Computed values

According to r²SCAN+rVV10, an N atom (bonded to 2 H and C, and to Ru of the surface) of intact adsorbed BuNH2 on adsorbate-free Ru(0001) (areal coverage of 0.99 per square nanometer) has an internuclear distance of the nitrogen-hydrogen bond of 1.02 angstrom, an internuclear distance of the nitrogen-carbon bond of 1.48 angstrom, a nitrogen–ruthenium bond distance to the surface of 2.21 angstrom and a height z (z = 0 at the top heavy atom of the adsorbate-free surface) of 2.3 angstrom.

According to B2GP-PLYP-D3(BJ)//ωB97X-D3(BJ), the gas-phase dissociation Hhfac → CF3C(OH)CC(O)CF3 + H (parent molecule: hexafluoroacetylacetone (enol)) (remark: not checked against measurements) has a bond dissociation energy at 0 K of 5.06 eV.